Calculated properties

1. Zr + In system (two neutral atoms in free space), b = 0 trajectory on the lowest electronic state found, as a function of relative translational energy: scalar-relativistic CCSD(T) (remark: not checked against measurements; less sure, as one determinant describes the pair poorly) internuclear separation at closest approach for E = 10 eV 1.795 Å